## tetragonal AuInSn2 (P4mm)
HSE results
remark: doubtful: it relaxed to a cell whose proportions differ from the given one's by over 8%
formation energy from the elements: 0.02 eV/atom